Calculated properties

BaCa2LaAu in P4/mmm; r2SCAN meta-GGA; calculated band gap with SOC 0.00 eV
RhAsTe in No. 29; r2SCAN shifted to the HSE06 gap; calculated E_onset − E_g 0.47 eV; direct optical absorption onset E_onset at 10 μm⁻¹ 1.61 eV; direct contribution to the absorption coefficient at 589 nm 41 per μm; photovoltaic efficiency limit of a 0.5 μm film from direct optical transitions 18.8 %
Pd6AuSb in No. 187, 121Sb Mössbauer effect; r2SCAN meta-GGA; Sb Mössbauer isomer shift with respect to InSb 0.98 mm/s; quadrupole coupling eQV_zz at the Sb site 0.63 mm/s; V_zz(Sb) -1.44 ×10²¹ V/m²; asymmetry parameter of the electric field gradient at Sb 0.00
Tl2Cr2TiSe6 in No. 12; r2SCAN+rVV10; magnetization M 0.55 μB/atom